Simulation summary

## NiCuO2 (No. 98)
DFT-r2SCAN results
computed bandgap: 0.00 eV
experiment: NiCuO2 (phase not stated): band gap = 2.4 eV (sol-gel film on p-Si)

## La2Ni3PtSi4 (P-4m2)
DFT-HSE06 results
computed bandgap: 0.00 eV

## PtRu2Ti3 (No. 123)
vdW-DF3-opt1 results
computed bandgap: 0.00 eV

## Cu3NiCo (No. 160), (11-20) slab, 6.2 Å film
HISS results
computed bandgap: 0.00 eV

## orthorhombic-I HfO2 (No. 61), (010) slab, 15.0 Å film
HISS+SOC results
computed bandgap: 6.11 eV
experiment: bulk HfO2 (phase not stated): band gap = 5.9 eV

## Ga3Al5Rh8 (No. 1)
DFT-PBEsol results
computed bandgap: 0.00 eV

## YHf2N3, (11-20) film, about 10 Å thick (on the ordered crystal's own axes), with La for the outermost Y
SG4 results
computed bandgap: 0.00 eV

## InZn2Sb2 (No. 164)
DFT-r2SCAN results
computed bandgap: 0.00 eV